compound & symmetry & system & functional & bulk modulus K [GPa] \\
\hline
AgAlZrTe₄ & I4̄ & - & MACE-MPA-0 (machine-learned potential) & 12 \\
Ti3SiGe & Cmcm & - & HSE06 hybrid DFT & 137 \\
La₃NiN₃ & P4/mmm & - & HSE06 hybrid DFT & 127 \\
PdAu₆Sn & I4/mmm & - & r2SCAN meta-GGA & 143 \\
MgZnSe2 & R3m & - & SevenNet-0 (machine-learned potential) & 51 \\
Sc₄Bi₃Se & Pm3̄m & Immm order with 50% unlike pairs & SevenNet-0 (machine-learned potential) & 65 \\
Sn₂TiGe₃Se₁₂ & P1 & - & MACE-MPA-0 (machine-learned potential) & 13 \\
Pd2TeSe6 & P-31m & - & HSE06 hybrid DFT & 44 \\